HSE06 predicts that interstitial H near the interface of HfO2 on In-terminated InP(001) (4.5 Å into the InP from interface 2, the lower cation-terminated (001) face of InP against HfO2, bonded to 1 H at charge +1, bonded to 1 In at charge -1) (remark: one site in one model; one charge is only metastable; the defect moves or rebonds away from this site; its depth differs with its charge; this method missed its lab check) has a transition level above valence band of InP (+1/0) of 3.12 eV, a transition level below conduction band of InP (+1/0) of -1.80 eV, a transition level above valence band of amorphous HfO2 (+1/0) of 4.65 eV, a transition level below conduction band of amorphous HfO2 (+1/0) of 0.91 eV, a transition level above valence band of InP (+1/-1) of 2.07 eV and a transition level below conduction band of InP (+1/-1) of -0.75 eV.